Simulation summary

We ran HSE06 hybrid DFT on S vacancy in RbSbS2 (P-1) (site 2i at 0.33 0.98 0.37) (remark: further charges may be stable) and found that its (+2/+1) thermodynamic transition level above the valence band edge is 1.01 eV, its (+2/+1) thermodynamic transition level below the conduction band edge is 1.68 eV, its (+1/0) thermodynamic transition level above the valence band edge is 1.07 eV and its (+1/0) thermodynamic transition level below the conduction band edge is 1.63 eV.